Simulation summary

Calculations on Si4CSn2Ge (P1) (Cm order with 67% unlike pairs) with DFT-HSE06 (remark: doubtful: it includes the strain energy of another functional's geometry) yield a relative energy vs. the Cm ordering with 100% heteroatomic pairs of -0.479 meV per atom.
Calculations on CsIBr (Cm) (ordered Cm structure with 25% unlike-atom pairs) with DFT-HSE06 yield a relative energy vs. the Cm ordering with 100% heteroatomic pairs of 19.89 meV per atom.